Simulation summary

Formula, Space group, Case, Theory, Remark, Result
wurtzite gallium nitride, P6_3mc, "P_N-Ca_Ga associate, net spin 0 μB at charge +1 and 1 μB at charge 0, in a metastable form at charge 0", r2SCAN, one vibration describes it poorly; such values missed their lab check, effective harmonic phonon energy of the q = +1 potential energy curve in the +1/0 configuration coordinate diagram 40 meV; effective harmonic phonon energy of the q = 0 potential energy curve in the +1/0 configuration coordinate diagram 23 meV
a Si vacancy near the interface of SiO2 on 4H-SiC(1-100), -, "3.8 Å into the 4H-SiC from interface 2, at a site bonded to 4 C", HISS, one site in one model; a metastable level in HSE06; the same calculation in HSE06 missed its lab check, "E_t − E_v (-1/-2), 4H-SiC 2.87 eV"
amorphous form of In2O3, -, "O atom (bonded to 5 In; to 4 In without the defect; 3.79 Å from the defect) at an O vacancy holding two H (charge +2; as one H on metal and a hydroxyl; the missing O was bonded to 4 In; nearest metals In at 2.1 Å, In at 2.1 Å, In at 2.4 Å, In at 2.6 Å and In at 3.5 Å)", HSE06 on r2SCAN geometries, "such values missed their lab check; a learned potential made the glass; the sign means little, as η is near 1", ¹⁷O quadrupolar coupling constant C_Q -2.01 MHz
adsorbed TiCl4 on bare Ag(111), -, "coverage 0.87 per nm², intact", r2SCAN+rVV10, -, shortest bond length between an Cl atom of the adsorbate and an Ag atom of the surface 2.74 angstrom; largest change in titanium-chlorine bond length on adsorption 0.096 angstrom
hydrogen interstitial defect in amorphous In-Ga-Mg oxide of metal composition In:Ga:Mg = 1:1:1, -, 154-atom sample no. 2, r2SCAN + transition-state theory, a learned potential made the glass; not checked against measurements, proton-to-deuteron diffusion coefficient ratio at 100 °C 1.6; proton-to-deuteron diffusion coefficient ratio at 200 °C 1.4; proton-to-deuteron diffusion coefficient ratio at 300 °C 1.4; proton-to-deuteron diffusion coefficient ratio at 400 °C 1.4
orthorhombic titanium disilicide (TiSi2), Cmcm, "Ar bound to the Ti vacancy, Ar next to 10 Si and 2 Ti, including the vacancy's formation, Ar taken from Ar gas, removed Ti referred to the pure element", r2SCAN+rVV10 on rescaled r2SCAN geometries, not checked against measurements, solution energy E_sol excluding zero-point energy 9.44 eV; energy of solution corrected for zero-point vibrations using r2SCAN frequencies 9.49 eV
surface dissociation step Hf(NH2)Br2* + * → Hf(NH)Br2* + H* on Hf/N-terminated HfN(100), -, -, RPBE//rev-vdW-DF2, this method puts whole depositions too far uphill, reaction energy with each species adsorbed separately -0.45 eV
a single Cu adatom on one layer of pseudomorphic Co on Rh(111), -, -, PBEsol, the added element's arrangement is assumed, shortest distance to an Co atom at the transition state of the lowest-barrier hop 2.29 angstrom; height above the topmost atom of the clean surface at the saddle point of the lowest-barrier hop 1.68 angstrom; Bader partial charge at the lowest-barrier hop's transition state -0.07 e; absolute Hirshfeld spin moment of the adatom at the saddle point of the easiest hop 0.09 μB